First-principles data

With HSE06 on r²SCAN geometries, we obtain for an O atom (bonded to 2 Ga and 1 Zn; 3.65 Å from the defect) at interstitial H (charge -1; as a hydroxyl; nearest metals Ga at 2.4 Å, Zn at 2.5 Å, Ga at 2.6 Å, Zn at 2.6 Å and Zn at 3.0 Å) in low-density a-InGaZnO$_4$ (ρ = 5.24 g/cm³) (remark: such values missed their lab check; a learned potential made the glass; metals trap two of the electrons, and in HSE06 such forms are almost never as stable as charge +1; includes a lasting rearrangement of the glass) a ¹⁷O quadrupolar coupling constant C_Q of 5.86 MHz.